Task: estimate the PET-OMat-S (machine-learned potential) result for tetragonal HfSn2SiO8 (space group I-4m2, No. 119).
Answer: shear modulus (Hill average) 55.01 GPa, Young's modulus (Hill average) 149.0 GPa, elastic constant C11 277.6 GPa, elastic constant C12 72.42 GPa, elastic constant C13 120.9 GPa and elastic constant C33 396.9 GPa

Q: What does MACE-MPA-0 (machine-learned potential) give for tetragonal intermetallic Zr2Ti2PbSn (space group I4mm, No. 107)?
A: The shear modulus (Hill average) is 48.66 GPa, the Young's modulus (Hill average) is 126.6 GPa, the elastic constant C11 is 128.8 GPa, the elastic constant C12 is 82.02 GPa, the elastic constant C13 is 91.32 GPa and the elastic constant C33 is 185.2 GPa.

Q: What does PET-OMat-S (machine-learned potential) give for trigonal NaLiZnSe2 (sodium lithium zinc selenide) (space group P3m1, No. 156)?
A: The shear modulus (Hill average) is 18.02 GPa, the Young's modulus (Hill average) is 45.61 GPa, the elastic constant C11 is 68.99 GPa, the elastic constant C12 is 24.92 GPa, the elastic constant C13 is 14.36 GPa and the elastic constant C33 is 51.73 GPa.

Q: What does PET-OMat-S (machine-learned potential) give for Nb3CuRh2 (space group C2/m)?
A: The shear modulus (Hill average) is 57.64 GPa, the Young's modulus (Hill average) is 157.5 GPa, the highest zone-centre vibration of the computed cell is 252.6 cm⁻¹, the energy of mixing from NbRh and NbCu in the P2/m structure is -12.78 meV/atom, the Poisson's ratio (Hill average) is 0.367 and the longitudinal speed of sound in a polycrystal is 5.327 km/s.

Task: estimate the PET-OMat-S (machine-learned potential) result for monoclinic Sr4Mg2Sb3As (space group Cm, No. 8).
Answer: shear modulus (Hill average) 19.99 GPa, Young's modulus (Hill average) 50.05 GPa, highest zone-centre vibration of the computed cell 244.9 cm⁻¹, energy of mixing from Sr2MgSb2 and Sr2MgAs2 in the Cmc21 structure 3.351 meV/atom, Poisson's ratio (Hill average) 0.252 and longitudinal speed of sound in a polycrystal 3.803 km/s

Q: What does PET-MAD-S 1.6 (machine-learned potential) give for ZrPdIn5 (space group P4/mmm)?
A: The shear modulus (Hill average) is 20.72 GPa, the Young's modulus (Hill average) is 56.55 GPa, the elastic constant C11 is 103.8 GPa, the elastic constant C12 is 42.05 GPa, the elastic constant C13 is 60.89 GPa and the elastic constant C33 is 92.10 GPa.

Task: estimate the SevenNet-0 (machine-learned potential) result for hexagonal intermetallic MoRu3Co2 (space group P-6m2, No. 187).
Answer: shear modulus (Hill average) 34.75 GPa, Young's modulus (Hill average) 99.63 GPa, elastic constant C11 319.3 GPa, elastic constant C12 277.7 GPa, elastic constant C13 174.7 GPa and elastic constant C33 358.9 GPa

Q: What does SevenNet-0 (machine-learned potential) give for orthorhombic intermetallic ScMgAl (space group Imma, No. 74)?
A: The shear modulus (Hill average) is 27.25 GPa, the Young's modulus (Hill average) is 73.09 GPa, the Poisson's ratio (Hill average) is 0.341, the longitudinal speed of sound in a polycrystal is 6.594 km/s, the transverse speed of sound in a polycrystal is 3.239 km/s and the elastic Debye temperature is 395.6 K.

Task: estimate the DFT (LDA) result for tetragonal In2Ga2BAs5 (space group I-4m2, No. 119).
Answer: shear modulus (Hill average) 37.98 GPa, Young's modulus (Hill average) 97.20 GPa, elastic constant C11 123.0 GPa, elastic constant C12 38.39 GPa, elastic constant C13 54.71 GPa and elastic constant C33 121.5 GPa

Q: What does PET-MAD-S 1.6 (machine-learned potential) give for rhombohedral SrBaF4 (strontium barium fluoride) (space group R-3m, No. 166)?
A: The shear modulus (Hill average) is 30.80 GPa, the Young's modulus (Hill average) is 79.99 GPa, the elastic constant C11 is 104.8 GPa, the elastic constant C12 is 46.98 GPa, the elastic constant C13 is 45.16 GPa and the elastic constant C33 is 111.0 GPa.

Task: estimate the PET-OMat-S+D3(BJ) (machine-learned potential) result for monoclinic Zr2PbGeS6Se2 (space group Cm, No. 8).
Answer: shear modulus (Hill average) 18.00 GPa, Young's modulus (Hill average) 44.35 GPa, highest zone-centre vibration of the computed cell 510.5 cm⁻¹ and Poisson's ratio (Hill average) 0.232

Q: What does PET-OMAD-S (machine-learned potential) give for rhombohedral Cd3HgSeTe3 (space group R3m, No. 160)?
A: The shear modulus (Hill average) is 13.69 GPa, the Young's modulus (Hill average) is 37.05 GPa, the elastic constant C11 is 64.64 GPa, the elastic constant C12 is 32.64 GPa, the elastic constant C13 is 28.52 GPa and the elastic constant C33 is 69.85 GPa.

Task: estimate the Stillinger-Weber (force field) result for orthorhombic Cd2HgZnTe2SeS (space group Pmm2, No. 25).
Answer: shear modulus (Hill average) 23.72 GPa, Young's modulus (Hill average) 62.16 GPa, highest zone-centre vibration of the computed cell 400.0 cm⁻¹, energy of mixing from Cd2HgZnSe3S and Cd2HgZnTe3S in the Pmm2 structure 8.929 meV/atom, Poisson's ratio (Hill average) 0.310 and longitudinal speed of sound in a polycrystal 3.718 km/s

Task: estimate the PET-OMAD-S (machine-learned potential) result for rhombohedral In3Al2N2P3 (space group R3m, No. 160).
Answer: shear modulus (Hill average) 37.58 GPa, Young's modulus (Hill average) 98.85 GPa, elastic constant C11 145.6 GPa, elastic constant C12 61.77 GPa, elastic constant C13 52.06 GPa and elastic constant C33 181.5 GPa

Q: What does PET-MAD-S 1.6 (machine-learned potential) give for tetragonal intermetallic NbVAl6 (space group P4/mmm, No. 123)?
A: The shear modulus (Hill average) is 100.8 GPa, the Young's modulus (Hill average) is 238.5 GPa, the elastic constant C11 is 234.4 GPa, the elastic constant C12 is 101.9 GPa, the elastic constant C13 is 45.17 GPa and the elastic constant C33 is 273.8 GPa.

Task: estimate the PET-OMat-S (machine-learned potential) result for MoVC2 (space group P63/mmc).
Answer: shear modulus (Hill average) 196.4 GPa, Young's modulus (Hill average) 487.8 GPa, elastic constant C11 543.3 GPa, elastic constant C12 147.9 GPa, elastic constant C13 194.8 GPa and elastic constant C33 701.5 GPa